Simulation summary

## cubic Rb2CdNiF6 (#225), nickel-site copper, 1 in 4
DFT (r2SCAN) results
remark: not the ground state
net spin magnetic moment per cell: 7 μ_B
maximum site-projected spin moment: 1.754 μ_B